Computed values

1. O vacancy with added 2 F near the interface of nitrided SiO2 on the polar faces of 4H-SiC, 0.9 Å into nitrided a-SiO2 from interface 1 (Si-face 4H-SiC(0001)/SiO2): hybrid DFT (HSE06) (remark: one site in one model; shallow levels aren't counted) charge state stable throughout the bandgap of 4H-SiC 0.00 e